Calculations on the removal of one chlorine atom from an isolated NiClBr molecule to leave NiBr with PBE0-D3(BJ)//ωB97X-D3(BJ) (remark: not checked against measurements) yield a bond strength (BDE, 0 K) of 3.81 eV.
Calculations on the removal of one chlorine atom from an isolated CF2ClI molecule to leave CF2I with PBE0-D3(BJ)//ωB97X-D3(BJ) (remark: not checked against measurements) yield a bond strength (BDE, 0 K) of 3.29 eV.
With B2GP-PLYP-D3(BJ)//ωB97X-D3(BJ), we obtain for GaF(OH)2(g) dissociating to GaF(OH)(g) and OH(g) (remark: not checked against measurements) a bond strength (BDE, 0 K) of 4.31 eV.
Calculations on the gas-phase dissociation SiH3(OPh) → SiH3 + OPh with B2GP-PLYP-D3(BJ)//ωB97X-D3(BJ) (remark: not checked against measurements; spin-contaminated) yield a bond strength (BDE, 0 K) of 4.11 eV.
Calculations on the removal of one hydrogen atom from an isolated CH2SiH3 molecule to leave SiH3CH (parent molecule: silylmethyl radical) with PBE0-D3(BJ)//ωB97X-D3(BJ) (remark: not checked against measurements) yield a bond strength (BDE, 0 K) of 4.32 eV.
Calculations on Bi(NH2)3(g) dissociating to Bi(NH2)2(g) and NH2(g) with PBE0-D3(BJ)//ωB97X-D3(BJ) (remark: not checked against measurements) yield a bond strength (BDE, 0 K) of 2.43 eV.
Calculations on the gas-phase dissociation WF5(OEt) → WF4(OEt) + F with ωB97M-V//ωB97X-D3(BJ) (remark: not checked against measurements) yield a bond strength (BDE, 0 K) of 4.86 eV.
Calculations on Rh(SiH3)(CO)(g) dissociating to Rh(CO)(g) and SiH3(g) with r²SCAN-D4//ωB97X-D3(BJ) (remark: not checked against measurements) yield a bond strength (BDE, 0 K) of 2.97 eV.
With ωB97M-V//ωB97X-D3(BJ), we obtain for the removal of one chlorine atom from an isolated ZrCl3 molecule to leave ZrCl2 (remark: not checked against measurements) a bond strength (BDE, 0 K) of 5.27 eV.
Calculations on the removal of one hydrogen atom from an isolated SbH2 molecule to leave SbH with PBE0-D3(BJ)//ωB97X-D3(BJ) (remark: not checked against measurements) yield a bond strength (BDE, 0 K) of 2.56 eV.
With CCSD(T)//ωB97X-D3(BJ), we obtain for AlH2(NCO)(g) dissociating to AlH2(g) and NCO(g) (remark: not checked against measurements) a bond strength (BDE, 0 K) of 5.36 eV.
With B2GP-PLYP-D3(BJ)//ωB97X-D3(BJ), we obtain for InH2(OH)(g) dissociating to InH2(g) and OH(g) (remark: not checked against measurements) a bond strength (BDE, 0 K) of 3.93 eV.